Calculated properties

CCSD(T)//ωB97X-D3(BJ) gives dissociative electron attachment to gas-phase GaCl(NH2)2 producing GaCl(NH2)⁻ and NH2 (remark: not checked against measurements) a thermodynamic threshold (T = 0 K) of 1.52 eV.

B3LYP-D4/C-PCM predicts that the first intermediate in the aqueous cleavage of the Si-Si bond of SiF-Si under the dimer of a nine-atom cage cut from Si(100) and capped with H (a cluster model of silicon) by HF2⁻ (3 further explicit waters, etchant at 1 mol/L, associative path; at this point: adduct) has a d(Si–Si) for the bond to the leaving group of 2.363 Å.

LAK with a full core hole on r²SCAN geometries gives an O atom (neighbours Zn at 1.99 Å (which has 4 O), Zn at 1.99 Å (4 O), Ga at 2.05 Å (5 O), In at 2.10 Å (5 O)) in a-InGaZnO (In:Ga:Zn = 5:1:3) (quenched structure 3, no defects, broadening of 1 eV, energy axis shifted so the ZnO peak matches experiment) (remark: such values missed their lab check; a learned potential made the glass) an O K-edge onset energy (σ = 0.25 Mb) of 531.85 eV, an O K-edge absorption centroid position in the 528–548 eV window of 538.75 eV, an O K-edge XAS peak position (1st of 3 peaks) of 534.1 eV, an energy of the 2nd of 3 peaks in the O K-edge XANES of 538.1 eV and a hν at O K-edge XAS peak 3 of 3 of 543.8 eV.

ωB97X-D3(BJ) predicts that the transition state of the gas-phase reaction Hf(CH3O)(MeCp)2(CH3) + SiH3NHSiH3 → Hf(N(SiH3)2)(MeCp)2(CH3) + CH3OH (singlet path; second reactant: a molecular model of an imide bridge; surface modeled: silicon nitride) has a d(H–O) of the forming bond of 1.17 Å and a Mayer's bond order for the nascent hydrogen-oxygen bond of 0.48.

r²SCAN+rVV10//rev-vdW-DF2 gives scission of surface-bound SiH(CH3)3 into surface-bound SiH(CH3)2 and CH3 on Ir(111) (remark: the same calculation in rev-vdW-DF2 missed its lab check; it probably has a faster way to split) an activation barrier relative to the adsorbed reactant of 1.01 eV and an apparent activation energy relative to the gas-phase reactant of 0.45 eV.

r²SCAN+rVV10 gives adsorbed SiH4 on a bare monoclinic WO3 (001) surface (coverage 0.92 per nm², reacted: split into SiH3 (on O) and H (on O), 1 Si-H bond opened) (remark: not checked against measurements; electrons probably enter the slab's conduction band, so it's sensitive to the cell and method; other products may be lower) a reactive chemisorption energy, gas-phase reference (negative = exothermic) of -1.74 eV.

hybrid DFT (HSE06) gives an As dangling bond (backed by one As, one Ga and one In) with added H near the interface of Al2O3 on As-terminated In0.5Ga0.5As(001) (0.9 Å deep in In0.5Ga0.5As, interface 1, top As-terminated In0.5Ga0.5As(001)/Al2O3 interface) (remark: one site in one model) a net spin moment of the cell at charge 0 of 0.00 μ_B.

B2GP-PLYP-D3(BJ)//ωB97X-D3(BJ) gives the gas-phase dissociative electron attachment e⁻ + AlH(tBu) → AlH + tBu⁻ (remark: not checked against measurements) a thermodynamic threshold (T = 0 K) of 1.57 eV.